PBEsol (partly with r2SCAN force constants) + T-matrix and Boltzmann transport predicts that Se_C in β-SiC (charge +2, no free-carrier scattering) (remark: the same calculation in r2SCAN missed its lab check on dopants that give free carriers; the defect's scattering is probably a little low; may not be converged in the phonon mesh; rough, as it's largely extrapolated to long waves) has a lattice thermal conductivity at 300 K (1e21 defects/cm³) of 71.8 W/(m K). r2SCAN + T-matrix and Boltzmann transport gives P on Ga's site in zinc-blende GaSb in F-43m (neutral, 1e20 defects/cm³) (remark: this method missed its lab check; rough, as its electronic state depends on the k-points) a lattice thermal conductivity at 300 K (free paths limited by boundaries to 20 nm) of 3.34 W/(m K), a lattice thermal conductivity at 300 K (free paths limited by boundaries to 100 nm) of 5.91 W/(m K) and a lattice thermal conductivity at 300 K (free paths limited by boundaries to 1000 nm) of 8.71 W/(m K). r2SCAN + T-matrix and Boltzmann transport gives V on In's site in ZnInGaO4 in R3m (ordered model, charge +2, no free-carrier scattering, averaged over directions) (remark: this method missed its lab check on dopants that give free carriers; the defect's scattering is probably a little low; the change in the bonds probably reaches beyond the atoms calculated; the real, disordered material conducts heat much less well) a lattice thermal conductivity at 300 K (1e17 defects/cm³) of 24.8 W/(m K), a lattice thermal conductivity at 300 K (1e18 defects/cm³) of 24.6 W/(m K), a lattice thermal conductivity at 300 K (1e19 defects/cm³) of 23.7 W/(m K), a lattice thermal conductivity at 300 K (1e20 defects/cm³) of 18.7 W/(m K) and a lattice thermal conductivity at 300 K (1e21 defects/cm³) of 10.0 W/(m K). PBEsol (partly with r2SCAN force constants) + T-matrix and Boltzmann transport gives Si_O in α-Al2O3 in R-3c (charge +4, Si relaxed off the site, like an interstitial beside a vacancy, no free-carrier scattering, 1e20 defects/cm³, averaged over directions) (remark: the same calculation in r2SCAN missed its lab check on dopants that give free carriers; the defect's scattering is probably a little low) a lattice thermal conductivity at 300 K (with only the defect's force-constant change) of 23.7 W/(m K). PBEsol (partly with r2SCAN force constants) + T-matrix and Boltzmann transport gives Nb on C's site in C in Fd-3m (charge -1, 2 unpaired electrons, no free-carrier scattering) (remark: the same calculation in r2SCAN missed its lab check on dopants that give free carriers; leaves out scattering by the defect's spin or reorientation; rough, as it's largely extrapolated to long waves; from a small supercell, whose images affect the defect strongly) a lattice thermal conductivity at 300 K (1e21 defects/cm³) of 109 W/(m K). r2SCAN + T-matrix and Boltzmann transport gives F_O in rock-salt MgO (charge +1, no free-carrier scattering, 1e20 defects/cm³) (remark: this method missed its lab check on dopants that give free carriers) a lattice thermal conductivity at 300 K (with only the defect's mass change) of 53.6 W/(m K). HSE06 (partly with r2SCAN force constants) + T-matrix and Boltzmann transport predicts that B_N in wurtzite GaN (charge +4, B relaxed off the site, like an interstitial beside a vacancy, no free-carrier scattering, 1e20 defects/cm³, averaged over directions) (remark: the same calculation in r2SCAN missed its lab check on dopants that give free carriers; the defect's scattering is probably a little low; from a small supercell, whose images affect the defect strongly; the force constants are rough) has a lattice thermal conductivity at 300 K (with only the defect's force-constant change) of 55.5 W/(m K). PBEsol (partly with r2SCAN force constants) + T-matrix and Boltzmann transport predicts that Mn_Al in wurtzite AlN (charge -1, 5 unpaired electrons, no free-carrier scattering, 1e20 defects/cm³, averaged over directions) (remark: the same calculation in r2SCAN missed its lab check on dopants that give free carriers; the defect's scattering is probably a little low; leaves out scattering by the defect's spin or reorientation) has a lattice thermal conductivity at 300 K (free paths limited by boundaries to 20 nm) of 28.0 W/(m K), a lattice thermal conductivity at 300 K (free paths limited by boundaries to 100 nm) of 57.7 W/(m K) and a lattice thermal conductivity at 300 K (free paths limited by boundaries to 1000 nm) of 97.4 W/(m K).